Calculated properties

When Ba$_2$MgSn$_6$(11$\bar{2}$0) surface (space group P$\bar{3}$m1, No. 164) (13.9 Å thin film) is calculated with r²SCAN, the work function is 3.9 eV. We ran r²SCAN on TbTi₂Ga₄ (101) (space group I4/mmm, no. 139) (4.2 Å thick) and found that its work function is 4.5 eV. We ran HSE on Co$_2$Cu$_2$Al(10$\bar{1}$1) surface (space group R$\bar{3}$m, No. 166) (6.6 Å thin film) (remark: doubtful) and found that its work function is 4.2 eV. When a free-standing 2D crystal of KOsOBr$_4$ (space group C2/m, No. 12) (1 ML) is calculated with r²SCAN+rVV10, the work function is 6.6 eV.